DFT-HSE06 predicts that Sc₂Te₃ (#167) has a unit-cell edge length a of 7.267 angstrom, a unit cell dimension c of 19.92 angstrom, a density of 5.169 g cm⁻³, a mean NN distance of 2.908 angstrom and an average distance from Te to its 4 nearest neighbors of 2.920 angstrom. When Sc2Te3 (Sc2Te3 type, rhombohedral, R-3m) is measured, the density is 5.26 g/cm³ (298 K). DFT-r2SCAN predicts that gallium at the boron position in Pd₂B (#58) (substitution level 1/8) has a unit-cell edge length a of 4.654 angstrom, a lattice parameter b of 5.319 angstrom, a unit cell dimension c of 3.210 angstrom, an avg. dopant–NN distance (6 neighbors) of 2.385 angstrom and a relative variation of the volume per atom of 4.406 %. DFT-r2SCAN predicts that germanium at the silicon position (3-fold site) in CoCeSi₂ (#63) (substitution level 1/16) has a unit-cell edge length a of 4.057 angstrom, a lattice parameter b of 16.38 angstrom, a unit cell dimension c of 4.016 angstrom, an avg. dopant–NN distance (3 neighbors) of 2.414 angstrom and a relative variation of the volume per atom of 0.453 %. DFT-PBEsol predicts that Rh substituting for Ti in rock-salt TiC (Fm-3m) (1 in 16) has a unit-cell edge length a of 4.291 angstrom, an avg. dopant–NN distance (6 neighbors) of 2.169 angstrom and a relative variation of the volume per atom of -0.173 %. DFT-r2SCAN gives gold at the magnesium position in double perovskite La₂MgGeO₆ (substitution level 1/7) a unit-cell edge length a of 5.576 angstrom, a unit cell dimension c of 13.34 angstrom, an avg. dopant–NN distance (6 neighbors) of 2.237 angstrom and a relative variation of the volume per atom of 2.078 %. DFT-r2SCAN gives silicon at the phosphorus position (site 2 of 2) in Al₃P₂As (#4) (substitution level 1/16) a unit-cell edge length a of 3.920 angstrom, a lattice parameter b of 6.462 angstrom, a unit cell dimension c of 10.35 angstrom, an avg. dopant–NN distance (4 neighbors) of 2.433 angstrom and a relative variation of the volume per atom of 0.551 %. DFT-r2SCAN gives As substituting for Te in Ga2S2Te (I41md) (1 in 6) a unit-cell edge length a of 7.102 angstrom, a unit cell dimension c of 10.26 angstrom, an avg. dopant–NN distance (2 neighbors) of 2.444 angstrom and a relative variation of the volume per atom of -0.771 %. HSE06+D3 gives MgSbSe₃ (#148) a unit-cell edge length a of 6.665 angstrom, a unit cell dimension c of 21.04 angstrom, a density of 4.714 g cm⁻³, a mean NN distance of 2.536 angstrom and an average distance from Sb to its 4 nearest neighbors of 2.538 angstrom. DFT-r2SCAN predicts that rhenium at the silver position in chalcopyrite GaAgSe₂ (25% Re-doped) has a unit-cell edge length a of 5.975 angstrom, a unit cell dimension c of 11.26 angstrom, an avg. dopant–NN distance (4 neighbors) of 2.380 angstrom and a relative variation of the volume per atom of 0.970 %. DFT-HSE06 predicts that KIBr₂ (#166) has a unit-cell edge length a of 5.317 angstrom, a unit cell dimension c of 24.56 angstrom, a density of 2.700 g cm⁻³, a mean NN distance of 2.871 angstrom and a smallest interatomic separation of 2.705 angstrom. DFT-r2SCAN gives ZnCaSi (#194) a unit-cell edge length a of 4.192 angstrom and a unit cell dimension c of 8.299 angstrom. DFT-r2SCAN predicts that Ca3Zn2As4 (C2/m) has a unit-cell edge length a of 15.43 angstrom, a lattice parameter b of 4.169 angstrom and a unit cell dimension c of 6.749 angstrom. DFT-r2SCAN predicts that MgCd7S4Se4 (P1) has a unit-cell edge length a of 4.237 angstrom, a lattice parameter b of 8.087 angstrom and a unit cell dimension c of 13.14 angstrom. DFT-r2SCAN gives Zn₅Cd₂Te₇ (#160) a unit-cell edge length a of 4.402 angstrom and a unit cell dimension c of 76.08 angstrom. DFT-r2SCAN predicts that Pd₈V (#139) has a unit-cell edge length a of 8.247 angstrom and a unit cell dimension c of 3.864 angstrom. DFT-r2SCAN predicts that zirconium at the lanthanum position in PbLaO₂Cl (#11) (substitution level 1/6) has a unit-cell edge length a of 6.767 angstrom, a lattice parameter b of 4.058 angstrom, a unit cell dimension c of 8.502 angstrom, an avg. dopant–NN distance (4 neighbors) of 2.064 angstrom and a relative variation of the volume per atom of -2.068 %.